At the DFT-r2SCAN level, a Nb9Cr4S16(20-1) slab (C2) shows a surface formation energy of 1.07 J/m².
At the r2SCAN+U level, NiGdO2 (C2/m) shows an enthalpy of formation of -2.39 eV atom⁻¹.
According to DFT-HSE06, ZnHfO3 (R3c) has a calculated energy gap of 5.34 eV.
At the DFT-HSE06 level, BiTeO3I (Pmn2_1) shows a calculated energy gap of 3.51 eV.
At the r2SCAN+rVV10 level, an Ag3F4(11-26) slab (R-3m) shows a surface formation energy of 0.49 J/m².
At the r2SCAN+U level, Ba3PtV4P8O32 (P1) shows a shear modulus μ of 37 GPa and a Young's modulus E of 94 GPa.
According to DFT-r2SCAN, Al4Ir2Mn (R-3m) has a maximum local moment m_max of 3.51 Bohr magnetons, a net magnetization of 0.37 T, an unsigned degree of spin polarisation at EF of 29 % and an energetic preference for ferromagnetism over the lowest-lying alternative ordering of 10 meV per magnetic atom.
According to DFT-r2SCAN, Hg2Zr2Hf2C3 (R-3m) has a magnetic moment of 0.00 μ_B/atom.